According to PET-OMat-S+D3(BJ) (machine-learned potential), Cd5MgTe5S (Cm) has a bulk modulus of 43 GPa.